DFT results

According to PET-MAD-S 1.6 (machine-learned potential), tripotassium phosphide (No. 194) has a mean atomic volume of 35.2 Å3/atom.
According to PBE+D3(BJ), In3GaTe2Se2 (P3m1) (-4.5% uniaxial strain along [1-100]) has a lowest zone-center optical phonon frequency (negative if imaginary) of 15.07 cm-1.
At the DFT-PBE level, β-GaAlO3 (C2/m) (-1.2% biaxial strain in the (010) plane) shows an energy relative to the unstrained structure of 3.931 meV atom⁻¹ and an average in-plane stress (tensile positive) of -4.883 GPa.
According to HSE06@PBE, ordered ZnS0.5Se0.5 (No. 156) has a calculated band gap of 2.57 eV.
According to DFT-PBE, ZrWN2 (Imm2) has a formation enthalpy of -0.95 eV atom⁻¹.
At the DFT-PBEsol level, ordered Hf0.5Ti0.5Si2 (No. 22) shows an electronic DOS in a window of about ±0.2 eV centered on the Fermi energy of 0.340 states/eV per atom.
According to DFT-PBE, K2TiMoO6 (P4/mmm) has a mean atomic volume of 12.4 Å3/atom.
At the DFT-PBE level, Ga2InScO6 (No. 146) shows a harmonic average of the effective mass of holes over crystal directions of 1.985 m_e, a G_VRH of 73.48 GPa, an aggregate Young's modulus Y (VRH) of 193.6 GPa, an elastic stiffness coefficient c11 of 303.6 GPa and an elastic stiffness coefficient c12 of 147.0 GPa.
According to DFT-PBE, zinc(II) sulfide (No. 156) has a lattice constant a of 3.850 Å, a unit-cell edge length c of 50.32 Å, a mass density of 4.007 g/cm³, a ⟨dNN⟩ of 2.358 Å and a shortest Zn–X distance (X any atom) of 2.357 Å. In experiments on ZnS (α, wurtzite, P63mc), the density is 4.08 g/cm³.
At the GFN1-xTB (tight binding) level, W2MoNbS4Se4 (No. 187) shows a bulk modulus K of 57 GPa.
According to DFT-PBE, Ti2ZrBa3O9 (No. 65) (-1.6% uniaxial strain parallel to [100]) (remark: doubtful: the result may have an error that comes from the set-up or the analysis) has an average electron effective mass of 0.63 m_e.
According to DFT-PBE, ordered Cs3Cd0.5Zn0.5Br5 (No. 121) has a mean atomic volume of 42.9 Å3/atom.